The (11-20) surface of Si2GeSn (R3m) (4.1 Å film, hydrogen-capped) was studied in r2SCAN, where its calculated smallest direct gap equals 2.231 eV.

Within HSE06@PBE, Sb2S3 (R-3m) is found to have a calculated smallest direct gap of 0.544 eV. In experiments on Sb2S3 (Pnma), the smallest direct gap is 1.72 eV (single crystal, direct, optical absorption).

Within HSE06@PBE, the (10-11) surface of ilmenite-type lithium niobate (4.3 Å film) is found to have a calculated smallest direct gap of 5.161 eV. Measurements on bulk LiNbO3 (R3c) find a smallest direct gap of 4.3 eV (single crystal, 298 K, direct transition).

Within PBE0, a sheet of In2SeS (P-3m1) (1 layer) is found to have a calculated smallest direct gap of 3.327 eV.

Within PBEsol, the (11-20) surface of Ge5C (P3m1) (3.8 Å film) is found to have a calculated smallest direct gap of 0.696 eV.

Within r2SCAN+D3(BJ), an ultrathin sheet of ordered MoS0.25Se1.75 (Cm) (1 layer) is found to have a calculated smallest direct gap of 1.587 eV.

Within PBE+D3, the (010) surface of ordered Ga0.5Al0.5N (Cm) (6.3 Å film) is found to have a calculated smallest direct gap of 2.380 eV.

beta-NaFeO2-type lithium indium selenide was studied in HSE06@PBE, where its calculated smallest direct gap equals 2.510 eV. Experiment gives it a band gap of 2.86 eV (orthorhombic, direct).